AgLi2 [P-3m1] by r2SCAN → magnetization M 0.00 μ_B/atom
Cs4Ni6Sb3As3 [P-6m2] by r²SCAN+rVV10 → magnetization M 0.00 μ_B/atom
AuPd2K3H7 [P4/mmm] by r²SCAN+rVV10 → magnetization M 0.00 μ_B/atom
Sb2O5 [C2/c] by r2SCAN → magnetization M 0.00 μ_B/atom
TaGaMg2O6 [R3] by r2SCAN → magnetization M 0.00 μ_B/atom
Ga2Cu5Nb6 [P212121] by r2SCAN → magnetization M 0.00 μ_B/atom
CrAgRbO4 [P3m1] by r²SCAN+rVV10 → magnetization M 0.00 μ_B/atom
Ge3As2Te6 [R-3m] by optB86b-vdW → magnetization M 0.00 μ_B/atom
NaZrO5P [C2/c] by r2SCAN → magnetization M 0.00 μ_B/atom
ScSe2S [Cmcm] by vdW-DF3-opt2 → magnetization M 0.00 μ_B/atom
ReV2LiO9 [P4/n] by HSE06 → magnetization M 0.00 μ_B/atom
HfMoSe4 [Pm] by r²SCAN+rVV10 → magnetization M 0.00 μ_B/atom
HgCuSI [Pna21] by r²SCAN+rVV10 → magnetization M 0.00 μ_B/atom
CrVO4 [Cmmm] by r²SCAN+U → magnetization M 0.50 μ_B/atom
CoLaH6 [R-3m] by r2SCAN → magnetization M 0.00 μ_B/atom
CuGa2PSe2 [I-4m2] by HSE06 → magnetization M 0.00 μ_B/atom
TcNbO6 [P1] by vdW-DF-cx → magnetization M 0.00 μ_B/atom
BeNa4As2 [R-3m] by r2SCAN → magnetization M 0.00 μ_B/atom
CaSiN2 [I-42d] by r²SCAN+rVV10 → magnetization M 0.00 μ_B/atom
Na7Pd4As [P3m1] by PBEsol → magnetization M 0.00 μ_B/atom
Pd2AuBi [Fm-3m] by r2SCAN → magnetization M 0.00 μ_B/atom
CoPS4 [C2/m] by r²SCAN+rVV10 → magnetization M 0.00 μ_B/atom
GaLa3H [Pm-3m] by PBEsol → magnetization M 0.00 μ_B/atom
Re2P [Pnma] by r2SCAN → magnetization M 0.00 μ_B/atom